DFT results

MACE-MPA-0 (machine-learned potential) run on Ir1 Ni7 Ta4 (C2/m, monoclinic) finished: shear modulus (Hill average) = 85.17 GPa, Young's modulus (Hill average) = 226.5 GPa, highest zone-centre vibration of the computed cell = 224.6 cm⁻¹, energy of mixing from TaIr2 and TaNi2 in the Cmmm structure = -16.01 meV/atom, Poisson's ratio (Hill average) = 0.330, longitudinal speed of sound in a polycrystal = 4.951 km/s
HSE06 run on CaSr3S4 (Cmmm) finished: volume = 26.4 Å³/atom